Computed values

* BaAu2Sn (R-3m): SevenNet-0 (machine-learned potential) cell volume per atom 28.5 Å^3/atom